| compound | symmetry | method | bulk modulus [GPa] |
|---|---|---|---|
| La5Bi4Se | Immm | r²SCAN+rVV10 | 56 |
| Ta2Co3Si | P63/mmc | r2SCAN meta-GGA | 266 |
| L12-ordered CoNi3 | - | r2SCAN meta-GGA | 213 |
| AuZn15Sn16Sb32 | P-4 | GGA-PBEsol | 48 |